Calculations on triclinic C<sub>24</sub>H<sub>24</sub>I<sub>2</sub>S<sub>2</sub>Si<sub>2</sub> (P-1) with r²SCAN+rVV10 yield a Bader partial charge averaged over Si sites of 2.93 e, a Bader partial charge averaged over C sites of -0.31 e, a Bader partial charge averaged over H sites of 0.03 e, a Bader partial charge averaged over S sites of 0.21 e and a Bader partial charge averaged over I sites of 0.11 e.
Calculations on cubic GaW<sub>4</sub>S<sub>8</sub> (F-43m) with DFT (r2SCAN) yield an interband part of Im ε(ω) at a photon energy of 3 eV of 11 and an interband part of Im ε(ω) at a photon energy of 5 eV of 11.
With DFT (r2SCAN), we obtain for cubic MoCr<sub>4</sub>Ir (F-43m) a ⟨ε<sub>2</sub>^inter⟩ (800–2500 nm) of 71.
Calculations on hexagonal YNiPtGa (P6<sub>3</sub>mc) with DFT (r2SCAN) yield a ΔE<sub>f</sub> of -0.8 eV/atom.